Simulation summary

Within r²SCAN, SnSi₄C (space group No. 44) is found to have an average volume per atom of 19 Å³/atom.
Within optPBE-vdW, Ga₂Al₅P₄Bi₃ (space group No. 160) is found to have an average volume per atom of 26 Å³/atom.
Within r²SCAN, Ta₂MoO₈ (space group No. 35) is found to have an average volume per atom of 14 Å³/atom.
C2N4O4Te3 (space group C2/c) was studied in r2SCAN+D3(BJ)-ATM, where its average volume per atom equals 18 Å³/atom.